DFT results

| Crystal | Space group | Case | Functional | Remark | M_tot per cell [μB] | max. atomic spin moment ms [μB] |
|---|---|---|---|---|---|---|
| Al₃AsSb₂ | I4̄m2, No. 119 | germanium dopant on an arsenic site, 1 out of 9 | r²SCAN | doubtful | 0.250 | 0.040 |
| In₃GaAl₃N₇ | R3m, No. 160 | neutral aluminum vacancy (site 2 of 3), calculated in a cell of 42 atoms | r2SCAN+D4 | doubtful: the moment doesn't fit the electron count, so bands are partly filled on this k-mesh | 2.777 | 0.647 |